First-principles data

rev-vdW-DF2 gives Si-terminated TaSi2(10-12) with one Ta atom 1.2 Å below the surface replaced by Ir a height of Ir above the clean surface's top atoms of -1.49 Å, a displacement of Ir from the lattice site of 0.31 Å, a distance from Ir to the nearest Si of 2.45 Å, a distance from Ir to the nearest Ta of 2.96 Å, a Bader charge of Ir of -1.33 e and a largest displacement of a host atom of 0.42 Å.
rev-vdW-DF2 predicts that one Ir solute atom at a top-plane substitutional site of the Ru(10-15) stepped surface has a height of Ir above the clean surface's top atoms of 0.03 Å, a displacement of Ir from the lattice site of 0.03 Å, a distance from Ir to the nearest Ru of 2.55 Å, a Bader charge of Ir of -0.39 e and a largest displacement of a host atom of 0.02 Å.